Calculated properties

[a mean-field microkinetic model on RPBE//rev-vdW-DF2 (worse than guessing on published processes)] thermal ALD of Al3Ti on Al-terminated Al3Ti(110) from Ti(N(CH3)2)4, then AlH(CH3)2, doses: 10 Pa for 2 s then 100 Pa for 10 s, with 5 s purges (remark: this model missed its lab check; the model has no sink for the precursor's carbon, so any that stays limits growth; saturation is unsure, as dense layers rebuild the surface; the cycles deposit an excess of the co-reactant's metal, with solid C favoured; the co-reactant alone keeps depositing its own metal): net GPC (Al, 300 °C) = 24000 atoms/nm², net GPC (Ti, 300 °C) = 0.00 atoms/nm²
[a mean-field microkinetic model on r2SCAN+rVV10//rev-vdW-DF2 (worse than guessing on published processes)] Ni(PF3)4/Al(CH3)3/H2 thermal ALD of NiAl (dosed in that order) on Al/Ni-terminated NiAl(110), doses: 10 Pa for 2 s then 100 Pa for 10 s then 100 Pa for 10 s, with 5 s purges (remark: this model missed its lab check; no growth of NiAl, with solid C favoured; that may be false, as this functional puts deposition too far uphill): net GPC (Al, 100 °C) = 0.00 atoms/nm², net GPC (Ni, 100 °C) = 0.00 atoms/nm²
[a mean-field microkinetic model on rev-vdW-DF2 (worse than guessing on published processes)] Al3Ta grown by thermal ALD on Al-terminated Al3Ta(110) with sequential pulses of TaI5 and then Al(CH3CH(CH2)CH3)3, doses: 10 Pa for 2 s then 100 Pa for 10 s, with 5 s purges (remark: this model missed its lab check; growth from the precursor alone may be false; saturation is unsure, as dense layers rebuild the surface; the cycles deposit an excess of the co-reactant's metal, off the film's composition; the co-reactant alone keeps depositing its own metal; the outcome rests on a by-product's vapour pressure, which is very unsure): net GPC (Al, 200 °C) = 17000 atoms/nm², net GPC (Ta, 200 °C) = 2.7 atoms/nm²
[a mean-field microkinetic model on r2SCAN+rVV10//rev-vdW-DF2 (worse than guessing on published processes)] Al3Sc grown by thermal ALD on Al/Sc-terminated Al3Sc(111) with sequential pulses of Sc(Me-AMD)3, AlCl3 and finally H2, doses: 10 Pa for 2 s then 100 Pa for 10 s then 100 Pa for 10 s, with 5 s purges, Me-amd: N,N'-dimethylacetamidinate (remark: this model missed its lab check; the precursor already loosens a ligand as it lands; the model has no sink for the precursor's carbon, so any that stays limits growth; saturation is unsure, as dense layers rebuild the surface; no growth of Al3Sc, with solid AlN favoured; that may be false, as this functional puts deposition too far uphill): net GPC (Al, 100 °C) = 0.00 atoms/nm², net GPC (Sc, 100 °C) = 0.00 atoms/nm²
[a mean-field microkinetic model on RPBE//rev-vdW-DF2 (worse than guessing on published processes)] thermal ALD of IrAl on Al/Ir-terminated IrAl(110) from IrCp(CO)2, then AlCl3, then H2, doses: 10 Pa for 2 s then 100 Pa for 10 s then 100 Pa for 10 s, with 5 s purges (remark: this model missed its lab check; the model has no sink for the precursor's carbon, so any that stays limits growth; self-limited growth, off the film's composition, with solid C favoured): net GPC (Al, 300 °C) = 0.00 atoms/nm², net GPC (Ir, 300 °C) = 0.34 atoms/nm²
[a mean-field microkinetic model on r2SCAN+rVV10//rev-vdW-DF2 (worse than guessing on published processes)] thermal ALD of CuAl2 on Al-terminated θ-CuAl2(001) from [CuCl]3, then Al(N(CH3)2)3, then H2, doses: 10 Pa for 2 s then 100 Pa for 10 s then 100 Pa for 10 s, with 5 s purges (remark: this model missed its lab check; growth from the precursor alone may be false; saturation is unsure, as dense layers rebuild the surface; self-limited growth, off the film's composition): net GPC (Al, 100 °C) = 0.00 atoms/nm², net GPC (Cu, 100 °C) = 0.28 atoms/nm², net GPC (Al, 200 °C) = 1.1 atoms/nm², net GPC (Cu, 200 °C) = 14 atoms/nm²
[a mean-field microkinetic model on r2SCAN+rVV10//rev-vdW-DF2 (worse than guessing on published processes)] thermal ALD of TiAl on Al-terminated γ-TiAl(110) from Ti(N(CH3)2)3Cp, then Al(CH3)3, doses: 10 Pa for 2 s then 100 Pa for 10 s, with 5 s purges (remark: this model missed its lab check; the model has no sink for the precursor's carbon, so any that stays limits growth; the slab's lower magnetic state isn't used; the cycles deposit an excess of the co-reactant's metal, with solid C favoured; the co-reactant alone keeps depositing its own metal): net GPC (Al, 400 °C) = 12 atoms/nm², net GPC (Ti, 400 °C) = 0.00 atoms/nm²
[a mean-field microkinetic model on rev-vdW-DF2 (worse than guessing on published processes)] RhH(PF3)4/Al(CH3)2Cl/H2 thermal ALD of RhAl (dosed in that order) on Al/Rh-terminated RhAl(110), doses: 10 Pa for 2 s then 100 Pa for 10 s then 100 Pa for 10 s, with 5 s purges (remark: this model missed its lab check; growth from the precursor alone may be false; no growth of RhAl, with solid C favoured; that may be false, as this functional puts deposition too far uphill; not yet steady): net GPC (Al, 300 °C) = 0.12 atoms/nm², net GPC (Rh, 300 °C) = 0.014 atoms/nm², net GPC (Al, 400 °C) = 0.082 atoms/nm², net GPC (Rh, 400 °C) = 0.030 atoms/nm²